Crystal & Space group & Case & Functional & Remark & Result \\
\hline
InGaZnO4 & P2/m & Ga on Zn's site next to N on O's site, with its cations ordered, in its lowest form at each charge & HSE & the supercell may bias an open shell's anisotropy; its two charges lie on unlike sites or axes; not checked against measurements & thermodynamic transition level ε(+1/0) relative to the valence band maximum at a hydrostatic volumetric strain of -1.5% 1.366 eV; thermodynamic transition level ε(+1/0) relative to the valence band maximum at a hydrostatic volumetric strain of +1.5% 1.486 eV; (+1/0) charge transition level above the VBM at -2% biaxial strain in the (001) plane 1.564 eV; (+1/0) charge transition level above the VBM at +2% biaxial strain in the (001) plane 1.318 eV; ε(+1/0) − E$_{VBM}$ under [100] uniaxial stress at -1% strain 1.443 eV; ε(+1/0) − E$_{VBM}$ under [100] uniaxial stress at +1% strain 1.408 eV \\
cubic BAs & F-43m & vacancy of As next to a vacancy of B, in its lowest form at each charge & HSE & not checked against measurements & thermodynamic transition level ε(+1/0) relative to the valence band maximum at a hydrostatic volumetric strain of -1.5% 0.008 eV; thermodynamic transition level ε(+1/0) relative to the valence band maximum at a hydrostatic volumetric strain of +1.5% 0.196 eV; defect level (+1/0) above E$_{v}$ with +2% biaxial strain in the (001) plane, in the energetically preferred orientation 0.082 eV; Fermi level above E$_{V}$ at which the stable charge state changes between +1 and 0, for the lowest-energy defect orientation at +1% strain under uniaxial stress along [110] 0.085 eV \\